{"formula": "B82-Zr2Al", "sg": "P63/mmc", "xc": "r2SCAN", "mean atomic volume [Å^3/atom]": 21}